Calculated properties

Crystal, Space group, Case, Theory, Remark, Surface energy [J/m^2]
Ti6MoCo5(010) surface, #65, 18.8 Å thick layer, r2SCAN, -, 2.12
HfCuGe2, P4/nmm, "(101) surface, 10.4 Å film", LDA, doubtful: it includes the strain energy of another functional's geometry, 1.92
Y2AgSe(001) surface, #63, 8.3 Å thick layer, HSE06, doubtful: it includes the strain energy of another functional's geometry, 1.01
NbPd2(010) surface, #71, 11.7 Å thick layer, PBEsol, -, 2.66
HfTi3As2P2(11-20) surface, #156, 7.1 Å thick layer, optB88-vdW, doubtful: it includes the strain energy of another functional's geometry, 1.81
ilmenite-type magnesium metagermanate(10-11) surface, #148, 8.2 Å thick layer, vdW-DF-cx, doubtful: it includes the strain energy of another functional's geometry, 1.93
Y8Al(110) surface, #139, 7.4 Å thick layer, PET-OMAD-S (machine-learned potential), -, 0.91
rocksalt lead polonide(001) surface, -, 16.4 Å thick layer, HSE06, -, 0.17
Zr2NbIn(110) surface, #123, 5.0 Å thick layer, LDA (VWN), doubtful: it includes the strain energy of another functional's geometry, 1.76
RuPtNi2Al4(110) surface, #99, 6.4 Å thick layer, PBEsol, -, 1.79
Cr2ZrS4(001) surface, #12, 10.8 Å thick layer, LDA, doubtful: it includes the strain energy of another functional's geometry, 0.59
Ca2MgS3(10-10) surface, #164, 10.1 Å thick layer, HISS, doubtful: it includes the strain energy of another functional's geometry, 1.16